{"formula": "N-decorated O vacancy near the interface of amorphous HfO2 on amorphous In3GaZn2O8", "case": "0.0 Å into the amorphous HfO2 from interface 2", "xc": "HISS", "remark": "one site in one model; includes a wider rearrangement of the stack; a lower structure may be missing; a nearby site is lower; a lower state of another sort isn't counted; not checked against measurements", "Eb(N) at EF = EV of a-In3GaZn2O8 (vs. free N atom, Eb > 0 means bound) [eV]": 6.46}
{"formula": "N-decorated O vacancy near the interface of amorphous HfO2 on amorphous Al2O3", "case": "0.1 Å into the amorphous Al2O3 from interface 1", "xc": "HSE06", "remark": "one site in one model; includes a wider rearrangement of the stack; not checked against measurements", "dissociation energy for release of a free N atom, defect charge q = -1 in both initial and final states [eV]": 9.24, "energy gain on capture of a free N atom (positive if bound), Fermi level at the a-HfO2 conduction band minimum [eV]": 9.21}
{"formula": "N-decorated O vacancy near the interface of amorphous HfO2 on amorphous InGaZn4O7", "case": "0.9 Å into the amorphous InGaZn4O7 from interface 2", "xc": "HISS", "remark": "one site in one model; a nearby site is lower; a lower state of another sort isn't counted; a lower structure may be missing; the defect moves or rebonds away from this site; includes a wider rearrangement of the stack; not checked against measurements", "Eb(N) at EF = midgap of a-InGaZn4O7 (vs. free N atom, Eb > 0 means bound) [eV]": 7.25}
{"formula": "N-decorated O vacancy near the interface of amorphous HfO2 on amorphous In2O3", "case": "5.4 Å into the amorphous HfO2 from interface 1", "xc": "HISS", "remark": "one site in one model; a nearby site is lower; a lower state of another sort isn't counted; a lower structure may be missing; the passivant doesn't stay bonded at the defect; includes a wider rearrangement of the stack; an unsure charge correction; not checked against measurements", "Eb(N) at EF = EV of a-In2O3 (vs. free N atom, Eb > 0 means bound) [eV]": 9.33, "Eb(N) at EF = midgap of a-In2O3 (vs. free N atom, Eb > 0 means bound) [eV]": 4.89}